Q: What does PBE give for an arsenic-on-tellurium substitution (As_Te) in a sheet of WSeTe (substitution level 1/12) (remark: doubtful)?
A: The WF is 4.72 eV.

Q: What does r²SCAN give for the (010) surface of CoPt2Ni2 [Imm2] (7.2 Å thin film)?
A: The magnetization M is 0.88 Bohr magnetons per atom.

Task: estimate the LDA result for neutral indium on the titanium site (In_Ti) in Ti2InN MAX phase (32-atom simulation cell).
Answer: density of states N(E) averaged over approximately EF ± 0.4 eV 0.491 states/eV per atom

Task: estimate the LDA result for Hg8S3Se3Te2 [P3m1].
Answer: unit cell dimension a 4.277 Å and unit-cell edge length c 28.14 Å